DFT results

2-atom Ti cluster on bare β-Si3N4(0001), lowest-energy structure found, surface reactions included by r2SCAN+rVV10 (remark: it reacts with the surface, and a lower structure may well be missing; the surface is metastable, as it has a lower form) -> smallest Ti-Ti separation within the cluster 3.48 Å, shortest distance to a surface N atom 2.07 Å, qB(cluster) 2.91 e, ms of the cluster (Hirshfeld, net) 2.8 μB, E_adh (vs. isolated cluster at its as-adsorbed geometry, positive if bound) 11.54 eV
Ti5/Ti(0001), lowest-energy 3D or upright configuration by PBEsol (remark: the program warned about an electronic state; the slab's magnetism may be an artefact; its magnetic state differs between methods) -> smallest Ti-Ti separation within the cluster 2.31 Å, shortest distance to a surface Ti atom 2.56 Å, ms of the cluster (Hirshfeld, net) 0.0 μB, E_adh (vs. isolated cluster at its as-adsorbed geometry, positive if bound) 12.14 eV